monoclinic La₂YLuO₆ in P2₁/c, substitutional Ti on the Lu site (TiLu), on 1 of 4 sublattice sites by r2SCAN => total magnetic moment per cell 1 μ_B, maximum local spin moment 0.705 μ_B
monoclinic lithium orthoantimonate(010) surface in P2/c, d_slab = 12.2 Å by SevenNet-l3i5 (machine-learned potential) => surface formation energy 1.74 J m⁻²
hexagonal VMoSi(10-10) surface in P-62m, d_slab = 17.2 Å by LDA (remark: doubtful: it includes the strain energy of another functional's geometry) => surface formation energy 2.97 J m⁻²
orthorhombic ZrRh₂(100) surface in Pnma, d_slab = 11.1 Å by vdW-DF-cx (remark: doubtful: it includes the strain energy of another functional's geometry) => surface formation energy 2.51 J m⁻²
orthorhombic Al₃InNPAs₂ in Pmm2 by revTPSS (remark: doubtful: it includes the strain energy of another functional's geometry) => formation energy per atom -0.41 eV atom⁻¹
Cu7In in Fm-3m by vdW-DF2 => DOS within ~0.4 eV of EF 0.295 states/eV per atom
W2Si in I4/mcm, Sn substituting for Si, 1 in 8 by r2SCAN-L => DOS within ~0.4 eV of EF 0.591 states/eV per atom
monoclinic YCu₃P₂ in C2/m by PBEsol (remark: without LO-TO splitting) => maximum zone-center phonon frequency (no LO-TO splitting) 347 1/cm